Calculated properties

aluminum nitride (AlN), Y–Zr complex (Y_Al–Zr_Al), charge -1, spin 1, about Cs symmetry, nucleus: Al with 4 N at 1.86 to 1.89 Å, 2.91 Å from the atom with the most spin, mean of 2 alike by PBEsol on HSE06 geometries (remark: sensitive to the k-mesh; the sign means little, as η is near 1) -> aluminum-27 nuclear quadrupole coupling eQV_zz/h -3.29 MHz